First-principles data

intermetallic YScIn2Sn4 (I4/mmm, #139); r2SCAN+rVV10; net moment: 0.00 μB per atom
NaAgGa2Se4 (I-4), element: Ag; a learned potential, harmonic, on a structure that the potential relaxed and DFT didn't; lowest optical phonon at Γ (negative if imaginary) by a learned potential: 35 cm⁻¹; highest phonon at Γ without the LO shift by a learned potential: 262 cm⁻¹; lowest phonon among the waves that double the cell (negative if imaginary) by a learned potential: 20 cm⁻¹; most imaginary phonon (negative, or 0 if there is none) by a learned potential: 0 cm⁻¹; top of the phonon spectrum by a learned potential: 293 cm⁻¹; mean phonon frequency by a learned potential: 151 cm⁻¹
I2O5 (Cmc21, #36); r2SCAN+D4; energy of formation: -0.20 eV per atom [measured: I2O5 (P21/c): formation enthalpy -158.1 kJ/mol, or -0.2341 eV/atom (298 K)]
HLiMoN2 (P3m1, #156); vdW-DF3-opt2; net moment: 0.00 μB per atom